{"formula": "SnGe3Pb5C", "sg": "R3m, No. 160", "xc": "r²SCAN+rVV10", "density of states within about 0.4 eV of the Fermi level [states/eV per atom]": 0.390}
{"formula": "La2Pd4ZnAl3", "sg": "C222, No. 21", "case": "Ge dopant on an Al site (4-fold site), 1 in 9", "xc": "PBEsol", "density of states within about 0.4 eV of the Fermi level [states/eV per atom]": 0.652}